First-principles data

## rhombohedral HfAg2Cl6 (R-3)
PET-MAD-S 1.6+D3(BJ) (machine-learned potential) results
lowest zone-center optical phonon frequency (negative if imaginary): 40.59 1/cm

## rhombohedral NiPdMn2Sb2 (R3m)
MACE-MPA-0 (machine-learned potential) results
lowest zone-center optical phonon frequency (negative if imaginary): 68.96 1/cm

## CuPt-ordered Ga2PAs, P = 0.5 GPa
CHGNet 0.3.0 (machine-learned potential) results
lowest zone-center optical phonon frequency (negative if imaginary): 49.89 1/cm

## triclinic C3H6Cl6Si3 (P-1), P = 2 GPa
rVV10 results
lowest zone-center optical phonon frequency (negative if imaginary): 57.73 1/cm